Calculations on the reaction O-[C6H15Si]* + HfCl4 → O-HfCl3* + [C6H15Si]Cl at a full inhibitor layer of butyl(dimethylamino)dimethylsilane (bound by SiMe2(nBu)(NMe2) + H* → SiC6H15* + C2H7N; 2.1 per nm²), less one molecule per cell, on amorphous SiO2 with 4.1 OH per nm² (1.45 nm² cell, gas at 10 Pa) with transition-state theory on optB88-vdW//r2SCAN+rVV10 (remark: not checked against measurements; one patch of a glass that a learned potential made; the slab has a lower form; with estimated vibrations) yield a log10 of the net rate per site in s⁻¹, ignoring competing reactions (150 °C) of -6.9, a log10 of the net rate per site in s⁻¹, ignoring competing reactions (250 °C) of -5.7 and a log10 of the net rate per site in s⁻¹, ignoring competing reactions (350 °C) of -4.9. With transition-state theory on ωB97M-V//r2SCAN+rVV10, we obtain for the reaction [C6H6N]* + W(CO)6 → [C6H6N]W(CO)5* + CO at a full inhibitor layer of aniline (bound by aniline + OH* → C6H6N* + H2O; 4.5 per nm²) on amorphous Al2O3 with 7.2 OH/nm² (1.11 nm² supercell, gas pressure 10 Pa) (remark: not checked against measurements; a structure isn't fully relaxed; from a constrained structure, not a true saddle; one patch of a glass that a learned potential made; the final products' energy is unknown; the slab has a lower form; with estimated vibrations) a log10 of the net rate per site in s⁻¹, ignoring competing reactions (150 °C) of -54.8, a log10 of the net rate per site in s⁻¹, ignoring competing reactions (250 °C) of -44.5 and a log10 of the net rate per site in s⁻¹, ignoring competing reactions (350 °C) of -37.4. Calculations on the reaction RuO4 → RuO3* + O* at a full inhibitor layer of trichloro(propyl)silane (bound by Si(nPr)Cl3 → SiC3H7Cl* + 2 Cl*; 1.3 per nm²), less one molecule per cell, on clean (0001) facet of Ru (1.57 nm² supercell, gas pressure 10 Pa) with transition-state theory on rev-vdW-DF2//r2SCAN+rVV10 (remark: not checked against measurements; from a constrained structure, not a true saddle; its electronic state is in doubt; with estimated vibrations) yield a log10 of the net rate per site in s⁻¹, ignoring competing reactions (150 °C) of 4.3, a log10 of the net rate per site in s⁻¹, ignoring competing reactions (250 °C) of 4.2 and a log10 of the net rate per site in s⁻¹, ignoring competing reactions (350 °C) of 4.1. Calculations on the reaction N-H* + MoO2Cl2 → N-MoO2Cl* + HCl at a full inhibitor layer of 1,2-ethanedithiol (bound by ethanedithiol + NH2* → C2H5S2* + NH3; 3.4 per nm²) on amorphous Si3N4 with 4.3×10¹⁴ cm⁻² NH2 and 4.3×10¹⁴ cm⁻² NH (1.16 nm² supercell, gas pressure 10 Pa) with transition-state theory on HSE06-D3(BJ)//r2SCAN+rVV10 (remark: not checked against measurements; its edge-sharing tetrahedra may be unusually reactive; one patch of a glass that a learned potential made; the reference layer relaxed to a lower form; the slab has a lower form; with estimated vibrations) yield a log10 of the net rate per site in s⁻¹, ignoring competing reactions (250 °C) of -6.2, a log10 of the net rate per site in s⁻¹, ignoring competing reactions (400 °C) of -5.0 and a log10 of the net rate per site in s⁻¹, ignoring competing reactions (550 °C) of -4.2. With transition-state theory on r2SCAN+rVV10, we obtain for the reaction Hf(NMe2)4 → C8H23HfN4* + H* (by C-H scission; Hf(NMe2)4 = tetrakis(dimethylamido)hafnium) at a full inhibitor layer of (diethylamino)trimethylsilane (bound by SiMe3(NEt2) → SiC7H18N* + ½ H2; 2.0 per nm²), less one molecule per cell, on clean (110) facet of W (1.48 nm² supercell, gas pressure 10 Pa) (remark: not checked against measurements; an unconfirmed saddle; with estimated vibrations) a log10 of the net rate per site in s⁻¹, ignoring competing reactions (150 °C) of 4.1, a log10 of the net rate per site in s⁻¹, ignoring competing reactions (250 °C) of 4.1 and a log10 of the net rate per site in s⁻¹, ignoring competing reactions (350 °C) of 4.0. Calculations on the reaction HfCl4 → HfCl3* + Cl* at a full inhibitor layer of hexanethiol (bound by HexSH → C6H13S* + ½ H2; 6.1 per nm²) on clean (111) facet of Cu (1.48 nm² supercell, gas pressure 10 Pa) with transition-state theory on optB88-vdW//r2SCAN+rVV10 (remark: not checked against measurements; a product has no bond to the surface, and might desorb; an inhibitor lifts off the surface, over an unknown barrier; from a constrained structure, not a true saddle; includes a rearrangement of the surface; the inhibitors move aside, over an unknown barrier; the product can fall back, so it assumes a further step that takes 1 s; the top may be a constrained point on the way into the layer; with estimated vibrations) yield a log10 of the net rate per site in s⁻¹, ignoring competing reactions (150 °C) of -19.3, a log10 of the net rate per site in s⁻¹, ignoring competing reactions (250 °C) of -17.7 and a log10 of the net rate per site in s⁻¹, ignoring competing reactions (350 °C) of -16.7. With transition-state theory on ωB97M-V//r2SCAN+rVV10, we obtain for the reaction O-H* + Hf(MeCp)2Me2 → O-Hf(MeCp)Me2* + MeCpH (Hf(MeCp)2Me2 = dimethylbis(methylcyclopentadienyl)hafnium) at a full inhibitor layer of aniline (bound by aniline + OH* → C6H6N* + H2O; 4.2 per nm²) on amorphous HfO2 with 6.7 OH per nm² (1.19 nm² cell, gas at 10 Pa) (remark: not checked against measurements; crowded by its periodic images; from a constrained structure, not a true saddle; one patch of a glass that a learned potential made; the final products' energy is unknown; with estimated vibrations) a log10 of the net rate per site in s⁻¹, ignoring competing reactions (150 °C) of -73.0, a log10 of the net rate per site in s⁻¹, ignoring competing reactions (250 °C) of -59.6 and a log10 of the net rate per site in s⁻¹, ignoring competing reactions (350 °C) of -50.4. With transition-state theory on ωB97M-V//r2SCAN+rVV10, we obtain for the reaction O-H* + MoO2Cl2 → O-MoO2Cl* + HCl at a full inhibitor layer of trimethoxy(propyl)silane (bound by Si(nPr)(OMe)3 + H* → SiC5H13O2* + CH4O; 2.0 per nm²), less one molecule per cell, on amorphous TiO2 with 4.1 OH/nm² (1.46 nm² supercell, gas pressure 10 Pa) (remark: not checked against measurements; one patch of a glass that a learned potential made; with estimated vibrations) a log10 of the net rate per site in s⁻¹, ignoring competing reactions (250 °C) of 0.7, a log10 of the net rate per site in s⁻¹, ignoring competing reactions (400 °C) of 0.4 and a log10 of the net rate per site in s⁻¹, ignoring competing reactions (550 °C) of 0.2. With transition-state theory on rev-vdW-DF2//r2SCAN+rVV10, we obtain for the reaction O-H* + MoCl5 → O-MoCl4* + HCl at a full inhibitor layer of bis(dimethylamino)dimethylsilane (bound by SiMe2(NMe2)2 + 2 H* → SiC4H13N* + C2H7N; 2.0 per nm²), less one molecule per cell, on native oxide of tungsten, modeled as amorphous WO3 with 4.1 OH per nm² (1.46 nm² supercell, gas pressure 10 Pa) (remark: not checked against measurements; a product has no bond to the surface, and might desorb; a structure isn't fully relaxed; a surface atom is drawn up, over an unknown barrier; from a constrained structure, not a true saddle; one patch of a glass that a learned potential made; with estimated vibrations) a log10 of the net rate per site in s⁻¹, ignoring competing reactions (250 °C) of 4.1, a log10 of the net rate per site in s⁻¹, ignoring competing reactions (400 °C) of 4.1 and a log10 of the net rate per site in s⁻¹, ignoring competing reactions (550 °C) of 4.0. With transition-state theory on r2SCAN+rVV10, we obtain for the reaction Mo(C6H6)2 → C12H11Mo* + H* (by C-H scission, on the surface's metal atoms) at a full inhibitor layer of bis(dimethylamino)dimethylsilane (bound by SiMe2(NMe2)2 → SiC4H12N* + C2H6N*; 1.1 per nm²) on bare TiN(100) (1.78 nm² cell, gas at 10 Pa) (remark: not checked against measurements; a structure isn't fully relaxed; assumes that the H is carried off; from a constrained structure, not a true saddle; its electronic state is in doubt; with estimated vibrations) a log10 of the net rate per site in s⁻¹, ignoring competing reactions (150 °C) of -14.0, a log10 of the net rate per site in s⁻¹, ignoring competing reactions (250 °C) of -11.3 and a log10 of the net rate per site in s⁻¹, ignoring competing reactions (350 °C) of -9.4. Calculations on the reaction N-H* + SiMe3(NMe2) → N-SiMe3* + HNMe2 (SiMe3(NMe2) = (dimethylamino)trimethylsilane) on a-Si2N2O with NH2, OH and NH surface densities of 1.7, 3.4 and 3.4 nm⁻² (1.18 nm² supercell, gas pressure 10 Pa) with transition-state theory on ωB97M-V//r2SCAN+rVV10 (remark: r2SCAN+rVV10 missed its lab check on sticking probabilities; its edge-sharing tetrahedra may be unusually reactive; one patch of a glass that a learned potential made; the slab has a lower form; with estimated vibrations) yield a log10 of the net rate per site in s⁻¹, ignoring competing reactions (150 °C) of -7.9, a log10 of the net rate per site in s⁻¹, ignoring competing reactions (250 °C) of -6.9, a log10 of the net rate per site in s⁻¹, ignoring competing reactions (350 °C) of -6.2 and a log10 of the net rate per site in s⁻¹, ignoring competing reactions (450 °C) of -5.7. Calculations on the reaction aniline → NHPh* + H* (by N-H scission, opening one of the surface's Si-Si bonds) on Si(100)-(2×1), with one H on each dimer atom (1.18 nm² cell, gas at 10 Pa) with transition-state theory on optB88-vdW//r2SCAN+rVV10 (remark: r2SCAN+rVV10 missed its lab check on sticking probabilities; the product can fall back, so it assumes a further step that takes 1 s; the saddle covers only part of the step) yield a log10 of the net rate per site in s⁻¹, ignoring competing reactions (150 °C) of -8.2, a log10 of the net rate per site in s⁻¹, ignoring competing reactions (250 °C) of -6.8, a log10 of the net rate per site in s⁻¹, ignoring competing reactions (350 °C) of -7.0 and a log10 of the net rate per site in s⁻¹, ignoring competing reactions (450 °C) of -7.8. Calculations on the reaction O-H* + Hf(MeCp)2Me(OMe) → O-Hf(MeCp)2(OMe)* + CH4 (Hf(MeCp)2Me(OMe) = methoxo(methyl)bis(methylcyclopentadienyl)hafnium) on Cu2O(100) with 5.6 bridging OH per nm² (a model of copper's native oxide) (1.43 nm² cell, gas at 10 Pa) with transition-state theory on optB88-vdW//r2SCAN+rVV10 (remark: r2SCAN+rVV10 missed its lab check on sticking probabilities; with estimated vibrations) yield a log10 of the net rate per site in s⁻¹, ignoring competing reactions (150 °C) of -0.4, a log10 of the net rate per site in s⁻¹, ignoring competing reactions (250 °C) of -1.0, a log10 of the net rate per site in s⁻¹, ignoring competing reactions (350 °C) of -1.4 and a log10 of the net rate per site in s⁻¹, ignoring competing reactions (450 °C) of -1.7.